{"formula": "Ba3Mo2O9", "sg": "R-3c", "case": "temperature: 900, bands: hse06, carriers: electrons, doping: 19", "xc": "AMSET without the carriers' screening of phonons (r²SCAN's bands fitted to HSE06's, without spin-orbit coupling)", "AMSET electron drift mobility at T = 900 K [cm²/Vs]": 0.0, "μ_e (AMSET, 900 K, second-best axis) [cm²/Vs]": 0.0, "relative contribution of polar optical phonons to electron scattering in the pure crystal at 900 K [%]": 98, "polar optical phonon scattering rate of electrons in the pure crystal at 900 K [per ps]": 1513.2, "AMSET carrier mobility at an n-type doping level of 10¹⁹ cm⁻³ and T = 900 K [cm²/Vs]": 0.0, "electrical conductivity at an electron concentration of 10¹⁹ cm⁻³ and 900 K (AMSET) [S/cm]": 0.00}